{"compound": "α-cristobalite SiO₂(101) surface with 4.9 single silanol groups per nm²", "system": "C atom (in C5H15N2O3Sn; bonded to 3 H and O) of the adsorbed product of the step O-SnMe(NMe2)2* + O3 → O-Sn(NMe2)2(OOOMe)* (earlier: SnMe(NMe2)3 binds at O-H and loses NMe2 as HNMe2), surface coverage 0.61 nm⁻²", "method": "r2SCAN ΔSCF on r2SCAN+rVV10 geometries", "remark": "its lab check passed, but had no case like this; the product may have lower forms", "core-level C 1s binding energy (from the vacuum level of the adsorbate-free surface, calibrated to one measured line) [eV]": 291.96}
{"compound": "amorphous Al2O3 with 7.2 OH per nm²", "system": "C atom (in a molecule with no bond to the surface; bonded to H, 2 C and Ru; C-C 1.41 to 1.42 Å, C-Ru 2.25 Å; one of 6 alike) of intact adsorbed (benzene)(1,3-cyclohexadiene)ruthenium, coverage 0.90 per nm²", "method": "PBEsol ΔSCF on r2SCAN+rVV10 geometries", "remark": "its lab check passed, but had no case like this; one small patch, and a learned potential made the glass; the surface is metastable, as it has a lower form", "core-level C 1s binding energy (from the vacuum level of the adsorbate-free surface, calibrated to one measured line) [eV]": 289.82}
{"compound": "hydroxylated monoclinic HfO2(-111), with 2.3 terminal OH and 2.3 bridging OH per nm²", "system": "C atom (bonded to O and 2 C; one of 2 alike) of intact adsorbed 2,2,6,6-tetramethyl-3,5-heptanedione (enol), coverage 0.57 per nm²", "method": "HSE06 ΔSCF on r2SCAN+rVV10 geometries", "remark": "its lab check passed, but had no case like this; at best metastable, as a reacted form is lower; less sure, as electrons probably drifted into a level that the hole pulls down", "core-level C 1s binding energy (from the vacuum level of the adsorbate-free surface, calibrated to one measured line) [eV]": 292.66}